dissociative electron capture by gaseous In(O)H to give InH + O⁻ by ωB97M-V//ωB97X-D3(BJ) (remark: not checked against measurements) => thermodynamic energy threshold E_thr at 0 K 1.77 eV